DFT results

formula	symmetry	functional	result
tetragonal YCu2Sn2	#129	DFT-r2SCAN	unscreened free-carrier plasma energy ħω_p 4.81 eV; minimum Drude plasma frequency over polarization directions 4.09 eV; position of the lowest plasmon resonance 13.50 eV; solar absorptance of an opaque sample 41 %; luminous transmittance T_lum for a 10 nm thin film 19 %; spectral width of the hyperbolic regime 0.00 eV
Ba2Ag5Ge3	P-4m2	DFT-r2SCAN	unscreened free-carrier plasma energy ħω_p 3.57 eV; minimum Drude plasma frequency over polarization directions 1.64 eV; position of the lowest plasmon resonance 9.84 eV; −ε1/ε2 at 633 nm 0.09; solar absorptance of an opaque sample 41 %; luminous transmittance T_lum for a 10 nm thin film 25 %
Zr2MoRu5B2	P4/mbm	DFT-r2SCAN	unscreened free-carrier plasma energy ħω_p 2.55 eV; minimum Drude plasma frequency over polarization directions 2.25 eV; position of the lowest plasmon resonance 22.32 eV; solar absorptance of an opaque sample 43 %; luminous transmittance T_lum for a 10 nm thin film 12 %; spectral width of the hyperbolic regime 0.00 eV
Rh3Bi	Pm-3m	DFT-r2SCAN	unscreened free-carrier plasma energy ħω_p 3.34 eV; position of the lowest plasmon resonance 17.40 eV; solar absorptance of an opaque sample 36 %; luminous transmittance T_lum for a 10 nm thin film 6 %; avg. Im ε_inter for λ from 800 to 2500 nm 34
monoclinic Ca2InBi3	#15	r²SCAN+rVV10	unscreened free-carrier plasma energy ħω_p 3.60 eV; minimum Drude plasma frequency over polarization directions 2.41 eV; position of the lowest plasmon resonance 12.84 eV; −ε1/ε2 at 633 nm 0.50; solar absorptance of an opaque sample 37 %; luminous transmittance T_lum for a 10 nm thin film 31 %
NiPdP	P4/nmm	DFT-r2SCAN	unscreened free-carrier plasma energy ħω_p 4.45 eV; position of the lowest plasmon resonance 19.17 eV; solar absorptance of an opaque sample 43 %; luminous transmittance T_lum for a 10 nm thin film 40 %; spectral width of the hyperbolic regime 0.00 eV; avg. Im ε_inter for λ from 800 to 2500 nm 31
Heusler Cu2HfAl	#225	DFT-r2SCAN	unscreened free-carrier plasma energy ħω_p 5.82 eV; position of the lowest plasmon resonance 16.36 eV; interband transition threshold 0.48 eV; −ε1/ε2 at 633 nm 0.07; solar absorptance of an opaque sample 47 %; luminous transmittance T_lum for a 10 nm thin film 32 %
monoclinic Ta3Nb4W4	#12	DFT-r2SCAN	unscreened free-carrier plasma energy ħω_p 6.19 eV; minimum Drude plasma frequency over polarization directions 6.08 eV; position of the lowest plasmon resonance 14.58 eV; −ε1/ε2 at 633 nm 0.10; solar absorptance of an opaque sample 33 %; luminous transmittance T_lum for a 10 nm thin film 21 %
orthorhombic MoCrCo	#74	DFT-r2SCAN	unscreened free-carrier plasma energy ħω_p 3.29 eV; minimum Drude plasma frequency over polarization directions 3.18 eV; position of the lowest plasmon resonance 10.29 eV; −ε1/ε2 at 633 nm 0.07; solar absorptance of an opaque sample 35 %; luminous transmittance T_lum for a 10 nm thin film 12 %
Cu5Si2	Cmcm	DFT-r2SCAN	unscreened free-carrier plasma energy ħω_p 7.63 eV; minimum Drude plasma frequency over polarization directions 5.79 eV; position of the lowest plasmon resonance 17.30 eV; −ε1/ε2 at 633 nm 3.1; solar absorptance of an opaque sample 21 %; luminous transmittance T_lum for a 10 nm thin film 51 %
AcAuZn	P63/mmc	DFT-r2SCAN	unscreened free-carrier plasma energy ħω_p 4.52 eV; minimum Drude plasma frequency over polarization directions 4.29 eV; position of the lowest plasmon resonance 11.76 eV; −ε1/ε2 at 633 nm 1.4; solar absorptance of an opaque sample 30 %; luminous transmittance T_lum for a 10 nm thin film 41 %
MgHfZr	I4mm	DFT-r2SCAN	unscreened free-carrier plasma energy ħω_p 3.19 eV; minimum Drude plasma frequency over polarization directions 2.52 eV; position of the lowest plasmon resonance 13.63 eV; −ε1/ε2 at 633 nm 0.03; solar absorptance of an opaque sample 41 %; luminous transmittance T_lum for a 10 nm thin film 20 %
orthorhombic Ca3Mg3Zn8	#71	DFT-r2SCAN	unscreened free-carrier plasma energy ħω_p 4.60 eV; minimum Drude plasma frequency over polarization directions 4.02 eV; position of the lowest plasmon resonance 11.25 eV; −ε1/ε2 at 633 nm 1.2; solar absorptance of an opaque sample 26 %; luminous transmittance T_lum for a 10 nm thin film 28 %
orthorhombic Zr3Ru4Al	#47	DFT-r2SCAN	unscreened free-carrier plasma energy ħω_p 4.35 eV; minimum Drude plasma frequency over polarization directions 3.48 eV; position of the lowest plasmon resonance 14.79 eV; solar absorptance of an opaque sample 48 %; luminous transmittance T_lum for a 10 nm thin film 22 %; spectral width of the hyperbolic regime 0.00 eV
cubic Mn2RuAl	#216	DFT-r2SCAN	unscreened free-carrier plasma energy ħω_p 3.72 eV; position of the lowest plasmon resonance 17.72 eV; solar absorptance of an opaque sample 45 %; luminous transmittance T_lum for a 10 nm thin film 17 %; avg. Im ε_inter for λ from 800 to 2500 nm 23
Ag3AuIn2	Cmmm	DFT-r2SCAN	unscreened free-carrier plasma energy ħω_p 8.36 eV; minimum Drude plasma frequency over polarization directions 8.06 eV; position of the lowest plasmon resonance 9.16 eV; −ε1/ε2 at 633 nm 1.9; solar absorptance of an opaque sample 17 %; luminous transmittance T_lum for a 10 nm thin film 27 %